Computed values

Within r2SCAN meta-GGA, LaNiAs2 (P4/nmm) is found to have a magnetic moment of 0.00 μB per atom.